{"formula": "InAl5P6", "sg": "Cm", "case": "-1% uniaxial strain along [010]", "xc": "PET-OMAD-S (machine-learned potential)", "cell volume per atom [Å3/atom]": 21.1}
{"formula": "Si2CGe", "sg": "P3m1", "case": "+2% biaxial strain in the (10-10) plane, other dimensions held", "xc": "GGA-PBE", "remark": "doubtful", "strain energy Es [meV per atom]": 9.229}
{"formula": "Sc2BiSbSe4Te2", "case": "ultrathin sheet, isotropic in-plane strain of -2%", "xc": "WC", "electron band mass [mₑ]": 0.87}
{"formula": "RbLuSe2", "sg": "R-3m", "case": "+3% uniaxial strain along [0001]", "xc": "HSE", "calculated energy gap [eV]": 2.85}